ordered BiHf₁₅.₅Ti₅.₅O₄₄ (space group P1) by r2SCAN => computed band gap 1.14 eV